r2SCAN gives Heusler Cu2HfAl [Fm-3m] a volume per atom of 14.6 Å^3/atom. r²SCAN+rVV10 gives hexagonal MoTe2(0001) with a cubic Ir(111) overlayer a minimum distance across the interface d_min of 2.62 Å and an interface dipole Δ of 1.26 eV. HSE06 gives InAl2N3 [Cmc21] a calculated direct gap E_g^dir of 3.54 eV and a calculated band gap including spin-orbit coupling of 3.54 eV. r²SCAN+rVV10 gives Pnma NiSi(111) on Pnma TiSi(110), fit 3 an ideal work of separation of 3.25 J/m^2, a minimum distance across the interface d_min of 2.19 Å and a contact potential across the interface of 0.555 eV. r²SCAN+rVV10 gives a CaFI/GeH heterobilayer an interlayer binding energy of 7.11 meV/Å^2, an interface spacing of 2.89 Å and an interface dipole Δ of -0.0251 eV. r2SCAN gives the a-SiO2/a-HfO2 interface with Ge–Ho oxide interlayer (cation ratio 50:50) (remark: a learned potential made the glass) a ΔV_T of -0.225 V, a Δt (thickness added to the stack) of 2.60 Å and a formation energy E_f per cation (crystalline oxide reference) of 0.129 eV. r²SCAN+rVV10 gives Pm-3m LaAlO3(110) on Cc Cu2GeSe3(010) an ideal work of separation of 1.31 J/m^2, a minimum distance across the interface d_min of 1.85 Å and an interface dipole Δ of -1.91 eV. r²SCAN+rVV10 gives P4/nmm LaOF(001) on P4mm BaTiO3(100) an ideal work of separation of 2.04 J/m^2, a minimum distance across the interface d_min of 1.92 Å and an interface dipole Δ of 1.07 eV. r²SCAN+rVV10 with HSE06 band edges gives a hexagonal C(0001)/orthorhombic SrGa2Te4(010) stack (remark: this method failed a lab check: a barrier's change between two metals on one substrate) an electron injection barrier of 0.895 eV and a hole injection barrier of -0.0484 eV. r2SCAN gives Mg2TaN3 [Cmc21] a work of adhesion W_ad on Ag(001) (r2SCAN) of 0.61 J/m^2, an interfacial energy with Ag(001) (r2SCAN) of 1.72 J/m^2 and a W_ad/W_coh with Ag(001) (r2SCAN) of 0.31. r²SCAN+rVV10 with HSE06 band edges predicts that cubic Xe(100)/orthorhombic In4Te3(010) has a valence band offset of Xe with respect to In4Te3 of -3.60 eV and a conduction band offset of Xe with respect to In4Te3 of 2.91 eV. r²SCAN+rVV10 gives hexagonal Si3N4(0001) with a cubic TiW(111) [bcc (111)] overlayer (remark: this method failed a lab check: work of separation) an ideal work of separation of 4.21 J/m^2.